formula  space group  case  method  remark  ΔE_f [eV/atom]  lab value
NaLaS2  I41/amd  -  GGA-PBEsol  -  -1.86  -
ZrSiO4  P312  -  r²SCAN  doubtful: it includes the strain energy of another functional's geometry  -3.24  ZrSiO4 (phase not stated): formation enthalpy -484 kcal/mol (298 K)
Li2Ti7Cr2O19  C2/m  -  PBE+U  -  -3.07  -
Lu3AsSe3  R3m  -  PET-OMat-S (machine-learned potential)  -  -1.47  -
MgMnTe2  P-3m1  -  PET-OMat-S (machine-learned potential)  not the ground state  -0.46  -
BaCdSn2  Amm2  -  GGA-PBE  -  -0.29  -
WMoFeB2  Cmmm  -  GGA-PBE  doubtful: it includes the strain energy of another functional's geometry  -0.42  -
BaBeTe2  R-3m  -  WC  -  -0.62  -
SnGeBi2Te5  R3m  -  rev-vdW-DF2  -  -0.19  -
SnSi3O8  C2/m  -  DFT-LDA  doubtful: it includes the strain energy of another functional's geometry  -2.79  -
LuAgTa4O12  P-1  -  r²SCAN  doubtful: it includes the strain energy of another functional's geometry  -2.96  -
RuFe2Co  P4/mmm  -  MACE-MPA-0 (machine-learned potential)  -  0.08  -
InBNP  Amm2  -  rVV10  -  0.60  -
LiGdS2O8  P-4n2  -  PBE+U  -  -2.40  -
SnMgO2  P4/nmm  -  MACE-MPA-0 (machine-learned potential)  doubtful: it includes the strain energy of another functional's geometry  -1.94  -
TiInO3  R3c  -  GGA-PBEsol  -  -2.25  -
SnS2  I-42d  -  MACE-MPA-0+D3(BJ) (machine-learned potential)  -  -0.43  SnS2 (P-3m1): formation enthalpy -40 kcal/mol, or -0.578 eV/atom (298 K)
NbW3CN3  P3m1  -  PET-OMat-S (machine-learned potential)  -  -0.40  -
Al4C2TeSe  R3m  -  GGA-PBEsol  -  -0.09  -
In2Al4N3Sb3  P3m1  -  rVV10  -  -0.27  -
TiZr4N5  Immm  -  r²SCAN  -  -1.95  -
K5NaSe3  P-62m  -  GGA-PBE  -  -0.93  -
EuSnN2  P3m1  -  SevenNet-l3i5 (machine-learned potential)  -  -0.32  -
Ga3AlN2P2  P3m1  -  GGA-PBE  -  -0.33  -
Ti2WMoAl12  I4/mmm  -  GGA-PBEsol  -  -0.32  -
ScInAlN3  Cm  29% unlike-species pairs, Cm ordering  PET-MAD-S 1.6+D3(BJ) (machine-learned potential)  -  -1.26  -
Mn2SbVO6  P-1  -  PBE+U  -  -2.13  -
RuCuAl  Imma  -  PET-OMat-S (machine-learned potential)  -  0.00  -
SbNbSe4  P-6m2  -  r2SCAN+rVV10  doubtful: it includes the strain energy of another functional's geometry  -0.42  -
ScGaAl2N4  Cm  -  DFT-LDA  -  -1.72  -
Pt2SSe3  P21/m  -  PET-MAD-S 1.6 (machine-learned potential)  doubtful: it includes the strain energy of another functional's geometry  -0.43  -
Pd4GeSi  P-6m2  -  DFT-LDA  doubtful: it includes the strain energy of another functional's geometry  -0.49  -